DFT results

compound; case; functional; remark; result
H-terminated Si(100)-(2×1) with one H per dimer atom; reaction Si-H* + BCl3 → Si-BCl2* + HCl (ligand exchange on a hydrogen-ended surface), cell cross-section 1.18 nm² parallel to the surface; transition-state theory on ωB97M-V//r²SCAN+rVV10 with a CCSD(T) cluster correction; not checked against measurements; "base-10 logarithm of the per-site rate (s⁻¹, per free site) of barrier crossing from the gas at 1 Torr and 100 °C -17.2; base-10 logarithm of the per-site rate (s⁻¹, per free site) of barrier crossing from the gas at 1 Torr and 200 °C -13.1; base-10 logarithm of the per-site rate (s⁻¹, per free site) of barrier crossing from the gas at 1 Torr and 300 °C -10.4; base-10 logarithm of the per-site rate (s⁻¹, per free site) of barrier crossing from the gas at 1 Torr and 400 °C -8.5; common logarithm of the rate constant in s⁻¹ for the adsorbed reactant to cross the barrier at 100 °C -10.2; common logarithm of the rate constant in s⁻¹ for the adsorbed reactant to cross the barrier at 200 °C -5.4"
clean NiAl(110) surface; etch step SF6(g) → 2 F (each on 1 Al) + SF4 (on 1 Ni), where the SF4 is held only through its F, with no bond from its S to the surface (SF6 breaking its S-F bond), simulation cell with a 0.92 nm² cross-section parallel to the surface; transition-state theory on RPBE//r²SCAN+rVV10; "not checked against measurements; a structure isn't fully relaxed"; "log10 of the rate per empty site in s⁻¹ for gas-phase reactant at 1 Torr crossing the barrier at 25 °C -3.4; log10 of the rate per empty site in s⁻¹ for gas-phase reactant at 1 Torr crossing the barrier at 250 °C -0.3; log10 of the rate per empty site in s⁻¹ for gas-phase reactant at 1 Torr crossing the barrier at 600 °C 1.6"
β-Si3N4(0001) with 6.0 NH2 and 6.0 NH per nm²; etch step (*N)2(*NH)Si(SH) + H2O(g) → (*N)2(*NH)Si(OH) + H2S(g) (H2O replacing SH), 1.50 nm² cell; transition-state theory on r²SCAN+rVV10; "this method missed its lab check on barriers; a higher saddle may lie on the way"; "log10 reaction rate (s⁻¹ per free site, from gas, 1 Torr, 25 °C) -21.5; log10 reaction rate (s⁻¹ per free site, from gas, 1 Torr, 250 °C) -11.5; log10 reaction rate (s⁻¹ per free site, from gas, 1 Torr, 600 °C) -6.1; log10 of the rate constant in s⁻¹ for passage from the adsorbed state through the TS at 25 °C -17.8; log10 of the rate constant in s⁻¹ for passage from the adsorbed state through the TS at 250 °C -5.3; log10 of the rate constant in s⁻¹ for passage from the adsorbed state through the TS at 600 °C 1.3"
a-SiO₂ (4.1 OH/nm²); reaction O-H* + SiH2Me2 → O-SiHMe2* + H2 (first ligand exchange), calculated in a cell of 1.45 square nanometers; transition-state theory on RPBE//r²SCAN+rVV10; "r2SCAN+rVV10 missed its lab check on barriers; one patch of a glass that a learned potential made"; "log10 reaction rate (s⁻¹ per free site, from the gas, 1 Torr, 100 °C) -21.9; log10 reaction rate (s⁻¹ per free site, from the gas, 1 Torr, 200 °C) -17.0; log10 reaction rate (s⁻¹ per free site, from the gas, 1 Torr, 300 °C) -13.7; log10 reaction rate (s⁻¹ per free site, from the gas, 1 Torr, 400 °C) -11.5"
2×1-reconstructed clean Ge(001) surface at −1.5% biaxial in-plane strain; "reaction Ge2H6(g) → GeH3* + GeH3* (dissociative adsorption; the two halves go to facing atoms of two dimer rows) at whichever two nearby dimer atoms give the lowest path (bare Ge and bare Ge), cell cross-section 2.48 nm² parallel to the surface"; transition-state theory on RPBE//r²SCAN+rVV10; "r2SCAN+rVV10 missed its lab check on barriers; a lower path may exist"; "base-10 logarithm of the per-site rate (s⁻¹, per free site) of barrier crossing from the gas at 1 Torr and 300 °C -8.0; base-10 logarithm of the per-site rate (s⁻¹, per free site) of barrier crossing from the gas at 1 Torr and 400 °C -6.6; base-10 logarithm of the per-site rate (s⁻¹, per free site) of barrier crossing from the gas at 1 Torr and 500 °C -5.5"
Si₀.₅Ge₀.₅(100)-(2×1), with one F on each dimer atom; "etch step (*Ge)2GeF2 + HF(g) → (*Ge)GeF3 + *GeH (HF breaking the Ge-Ge back bond; once the site has reacted with 1 F2), simulation cell with a 1.22 nm² cross-section parallel to the surface"; transition-state theory on RPBE//r²SCAN+rVV10; "r2SCAN+rVV10 missed its lab check on barriers; one random arrangement of the alloy"; "log10 of the rate per empty site in s⁻¹ for gas-phase reactant at 1 Torr crossing the barrier at 25 °C -22.8; log10 of the rate per empty site in s⁻¹ for gas-phase reactant at 1 Torr crossing the barrier at 250 °C -11.7; log10 of the rate per empty site in s⁻¹ for gas-phase reactant at 1 Torr crossing the barrier at 600 °C -5.8"
hydroxylated bixbyite In₂O₃(111) with 3.4×10¹⁴ cm⁻² bridging OH groups; reaction O-H* + ZnMe2 → O-ZnMe* + CH4 (first ligand exchange), cell cross-section 1.78 nm² parallel to the surface; transition-state theory on r²SCAN+rVV10; this method missed its lab check on barriers; "base-10 logarithm of the per-site rate (s⁻¹, per free site) of barrier crossing from the gas at 1 Torr and 400 °C 4.4; log10 of the rate coefficient in s⁻¹ for the barrier crossing out of an intermediate at 100 °C 3.4; log10 of the rate coefficient in s⁻¹ for the barrier crossing out of an intermediate at 200 °C 5.5; log10 of the rate coefficient in s⁻¹ for the barrier crossing out of an intermediate at 300 °C 6.9; log10 of the rate coefficient in s⁻¹ for the barrier crossing out of an intermediate at 400 °C 7.9"
clean GaAs(001)-c(4×4)β surface; reaction H2(g) → H* + H* (dissociative adsorption) at the two atoms of one dimer (bare As and bare As), middle dimer of the dimer group, 1.28 nm² slab cell; transition-state theory on r²SCAN+rVV10; this method missed its lab check on barriers; "base-10 logarithm of the per-site rate (s⁻¹, per free site) of barrier crossing from the gas at 1 Torr and 400 °C -11.3; base-10 logarithm of the per-site rate (s⁻¹, per free site) of barrier crossing from the gas at 1 Torr and 550 °C -8.5; base-10 logarithm of the per-site rate (s⁻¹, per free site) of barrier crossing from the gas at 1 Torr and 700 °C -6.5"
clean Si0.75Ge0.25(001)-2×1, strained to the lattice of Si (−1.0%); reaction SiH2Cl2(g) → SiHCl2* + H* (dissociative adsorption) at the two atoms of one dimer (bare Ge and bare Ge), 2.36 nm² cell; transition-state theory on r²SCAN+rVV10; "this method missed its lab check on barriers; one random arrangement of the alloy"; "base-10 logarithm of the per-site rate (s⁻¹, per free site) of barrier crossing from the gas at 1 Torr and 400 °C 0.1; base-10 logarithm of the per-site rate (s⁻¹, per free site) of barrier crossing from the gas at 1 Torr and 600 °C 0.5; base-10 logarithm of the per-site rate (s⁻¹, per free site) of barrier crossing from the gas at 1 Torr and 800 °C 0.8; base-10 logarithm of the per-site rate (s⁻¹, per free site) of barrier crossing from the gas at 1 Torr and 1000 °C 1.0; common logarithm of the rate constant in s⁻¹ for the adsorbed reactant to cross the barrier at 400 °C 7.8; common logarithm of the rate constant in s⁻¹ for the adsorbed reactant to cross the barrier at 600 °C 8.8"
4H-SiC(112̄0) with H on all other sites; "reaction NH3(g) → NH2* + H* (dissociative adsorption; NH2 goes to the Si atom and H to the C atom) at two bonded surface atoms (bare Si and bare C), cell cross-section 1.07 nm² parallel to the surface"; transition-state theory on ωB97M-V//r²SCAN+rVV10; r2SCAN+rVV10 missed its lab check on barriers; "base-10 logarithm of the per-site rate (s⁻¹, per free site) of barrier crossing from the gas at 1 Torr and 1600 °C 4.8; common logarithm of the rate constant in s⁻¹ for the adsorbed reactant to cross the barrier at 1100 °C 10.9; common logarithm of the rate constant in s⁻¹ for the adsorbed reactant to cross the barrier at 1350 °C 11.2; common logarithm of the rate constant in s⁻¹ for the adsorbed reactant to cross the barrier at 1600 °C 11.4"
aminated m-HfO₂(001) with 3.8 bridging NH₂ and 3.8 bridging OH per nm²; etch step *Hf + *OH + HI(g) → *Hf-I + H2O(g) (HI turning OH into H2O), simulation cell with a 1.06 nm² cross-section parallel to the surface; transition-state theory on rev-vdW-DF2//r²SCAN+rVV10; "not checked against measurements; the products lie above the transition state; the surface is metastable, as it has a lower form"; "log10 of the rate per empty site in s⁻¹ for gas-phase reactant at 1 Torr crossing the barrier at 250 °C 3.7; log10 of the rate per empty site in s⁻¹ for gas-phase reactant at 1 Torr crossing the barrier at 600 °C 3.2; lg(k/s⁻¹) at 25 °C, reactant already adsorbed 11.2; lg(k/s⁻¹) at 250 °C, reactant already adsorbed 11.5"
amorphous InGaZnO4 with 6.9 OH per nm²; "reaction O-TaCl4* + H2O → O-TaCl3(OH)* + HCl (co-reactant's ligand exchange; following O-H* + TaCl5 → O-TaCl4* + HCl; the grafted Ta is bonded to one O and one OH of the surface), 1.16 nm² cell"; transition-state theory on r²SCAN+rVV10; "this method missed its lab check on barriers; a higher saddle may lie on the way; one patch of a glass that a learned potential made"; "base-10 logarithm of the per-site rate (s⁻¹, per free site) of barrier crossing from the gas at 1 Torr and 300 °C 1.0; base-10 logarithm of the per-site rate (s⁻¹, per free site) of barrier crossing from the gas at 1 Torr and 400 °C 1.2"